| formula | case | theory | remark | surface density of atomic contacts between the film's nitrogen and the electrode's nitrogen [per nm²] | d_min(film N–electrode N) [angstrom] | average nitrogen–nitrogen contact distance between the film and the electrode [angstrom] | surface density of contacts between the film's B and the electrode's N [per nm²] | length of the shortest contact between boron in the film and nitrogen in the electrode [angstrom] | average B(film)–N(electrode) contact distance [angstrom] |
|---|---|---|---|---|---|---|---|---|---|
| a shorted capacitor of wurtzite Al0.86B0.14N (0001) between N-ended NbN(111) electrodes | 8 cation planes thick, ordered alloy with zigzag chains of the rarer cation, rock-salt NbN strained to fit the film, single domain, at the interface that the polarization points toward | r2SCAN+rVV10 | not checked against measurements; an electrode reconstructed; an interface reacted; the film reconstructed here | 1.8 | 1.39 | 1.39 | 1.8 | 1.51 | 1.51 |